DFT results

According to r²SCAN, Ca2CuAu4Ga3 [P-4m2] has a plasma frequency ω_p of 5.60 eV, a √⟨v_F²⟩ of 7.78 ×10⁵ m/s, a ρλ of 12.6 ×10⁻¹⁶ Ω m², a smallest principal plasma frequency of 4.67 eV, a highest plasma frequency ω_p in any direction of 6.02 eV and a best-axis ρλ of 10.6 ×10⁻¹⁶ Ω m².